With PET-OMAD-S (machine-learned potential), we obtain for cubic BaSrTi₂O₆ (BST 50/50) (space group Fm3̄m) (remark: doubtful: the cell and its end members may not have kept one structure) a formation energy referenced to the Pm3̄m phases of SrTiO₃ and BaTiO₃ of 6.448 meV/atom.